{"formula": "CdZn4SeTe4", "sg": "R3m", "case": "+1.2% biaxial strain in the (10-10) plane", "xc": "HISS", "calculated E_gap [eV]": 1.5}